* Ca12TcIr11 in P-31m: DFT-r2SCAN crystal density 7.63 g/cm^3, energy above the convex hull of competing phases 86 meV atom⁻¹, cohesive energy per atom 4.91 eV atom⁻¹, DOS at EF 0.27 per eV per atom